| formula | symmetry | case | lab value | theory | remark | result |
|---|---|---|---|---|---|---|
| In6P3SbAs2 | #157 | - | - | PBEsol | - | highest Gamma-point phonon wavenumber of the calculated cell 307.0 1/cm; mixing energy relative to In2PAs and In2PSb in the P3m1 structure -0.862 meV atom⁻¹ |
| Al3PSb2 | #44 | - | - | HSE06@PBE | - | computed direct band gap 1.500 eV |
| Pt2Se3Te | - | neutral Te-on-Pt antisite (next to 6 Se) in a sheet, 24-atom cell | - | PBEsol | - | out-of-plane distance between the outermost atoms 7.976 angstrom; average nearest-neighbor outward relaxation at the defect site 0.266 angstrom; largest displacement magnitude among host-lattice atoms 0.388 angstrom |
| AgAuO | #67 | neutral Au_Ag defect, pure-element reservoirs, 24-atom supercell | - | PBE | doubtful: it includes the strain energy of another functional's geometry | ΔEf 0.5 eV |
| pyrite-type zinc diselenide(110) | - | thickness t = 9.0 Å | - | PET-OMat-S (machine-learned potential) | - | surface formation energy 0.3 J/m2 |
| Na3AgC2O6 | P-6m2 | - | - | r2SCAN | doubtful | harmonic mean of the directional hole effective masses 1.711 m_e |
| Sb2S3 | C2/m | sheet, 3 layers | bulk Sb2S3 (Pnma): smallest direct gap = 1.72 eV (single crystal, optical absorption) | PBE+D3(BJ) | - | computed direct band gap 0.895 eV |
| SrAl2Si2 | P-3m1 | (11-20) surface, 12.5 Å film | - | PBE+D3 | doubtful: it includes the strain energy of another functional's geometry | surface formation energy 0.9 J/m2 |